With DFT (PBEsol), we obtain for interstitial H at the Σ5 (210)[001] symmetric tilt grain boundary in L12 Al3Sc (0.89 solute atoms per nm²) (remark: not checked against measurements) a segregation energy from the same sort of site in bulk Al3Sc (negative if bound) (most stable site) of -0.46 eV. With DFT (PBEsol), we obtain for rutile TiO2 with 1 Ti replaced by Mg and 1 oxygen vacancy in a supercell of 8 formula units (most stable configuration considered, (001) epilayer with +2% biaxial strain, P1 symmetry, undistorted rutile axes ordered so that a ≤ b) (remark: the same calculation in PBEsol on the r2SCAN+rVV10 structure missed its lab check) an optical permittivity along a of 5.73, an optical permittivity along b of 5.78 and an optical permittivity along c of 6.73. With r2SCAN+rVV10, we obtain for the 8-formula-unit SrTiO3 perovskite supercell with 4 Ca substituted for Sr (one SQS supercell at zero stress, Pmm2 symmetry, a_pc ≤ b_pc ≤ c_pc) (remark: not checked against measurements) a lattice constant a of 3.840 Å, a lattice constant b of 3.849 Å, a lattice constant c of 3.914 Å and a volume per formula unit of 57.85 Å³. Calculations on the gas-phase ion-pair formation e⁻ + SiPh(OMe)3 → Si(OMe)3⁺ + Ph⁻ + e⁻ with PBE0-D3(BJ)//ωB97X-D3(BJ) (remark: not checked against measurements) yield a thermochemical threshold energy at 0 K of 9.66 eV. Calculations on W(NtBu)2(NMe2)2 adsorbed on chlorinated monoclinic HfO2(-111), with 2.3 terminal Cl and 6.9 bridging Cl per nm² (molecular adsorbate, areal density 0.57 nm⁻²) with r2SCAN+rVV10 yield a net Bader charge on the adsorbate of 0.03 e and a vacuum level shift on adsorption of -0.16 eV. With DFT (PBEsol), we obtain for the Σ13 (320)[001] symmetric tilt grain boundary in rutile TiO2 (remark: not checked against measurements; may depend on the cell's size) a work of separation of 0.47 J/m². With rev-vdW-DF2, we obtain for the step SiH4* + Br* → SiH3* + HBr* on Mo(110) with a preadsorbed Br coverage of 6.2 nm⁻² (supercell area of 1.12 nm²) (remark: this method missed its lab check on clean surfaces' barriers; an adsorbed state may be short-lived; it may split as it lands; the barrier may be too high, as the path starts above the reactants' lowest state; only an estimate, as no saddle converged; further bonds break past the saddle) an activation barrier from the separately adsorbed reactants of 2.24 eV. Calculations on the isolated neutral Ga–Rb diatomic system (lowest potential curve found, separated-atom asymptote set to zero) with scalar-relativistic r2SCAN (remark: not checked against measurements) yield an interaction energy (2 Å apart) of 3.400 eV, an interaction energy (2.2 Å apart) of 1.519 eV, an interaction energy (2.4 Å apart) of 0.500 eV, an interaction energy (2.6 Å apart) of -0.029 eV and an interaction energy (2.8 Å apart) of -0.270 eV.